* HgHfCl₆ in R3̄, #148: r²SCAN+rVV10 formation energy from the elements -1.65 eV atom⁻¹
* Nb₂PdSe₅ in C2/m, #12: r²SCAN formation energy from the elements -0.86 eV atom⁻¹
* GaVF₃ in Pm3̄m, #221: r²SCAN+U formation energy from the elements -2.38 eV atom⁻¹
* CaNi₄Al₈ in I4/mmm, #139: r²SCAN formation energy from the elements -0.55 eV atom⁻¹